First-principles data

additional AlCl adsorbed on Al/Rh-terminated RhAl(110) precovered with 4.9 AlCl per square nanometre, 1.01 nm² cell by r2SCAN+rVV10//rev-vdW-DF2 (remark: the same calculation in rev-vdW-DF2 missed its lab check on clean surfaces) → E$_{ads}$ (negative if bound) -3.48 eV, shift in adsorption energy vs. the clean surface (positive if weaker) 0.09 eV